First-principles data

TPSSh gives Pb<sub>6</sub>S<sub>2</sub>Te<sub>3</sub>Se [C2, #5] (remark: doubtful: it includes the strain energy of another functional's geometry) an energy of mixing from Pb3SSe2 and Pb3STe2 in the C2/m structure of 6.175 meV/atom.